Computed values

monoclinic In2ZrF6 (C2/m), point defect Cl_{F} (site 1 of 2), 1 in every 18 substituted
functional: HSE06
calculated largest Eg near the Fermi energy: 3.950 eV
calculated E_LUMO − E_HOMO: 3.950 eV

chalcopyrite AgGaS2, point defect Au_{Ag}, 1 in every 8 substituted
functional: BEEF-vdW
calculated largest Eg near the Fermi energy: 1.043 eV
calculated E_LUMO − E_HOMO: 1.043 eV
observed: undoped AgGaS2 (chalcopyrite, I-42d): band gap 2.75 eV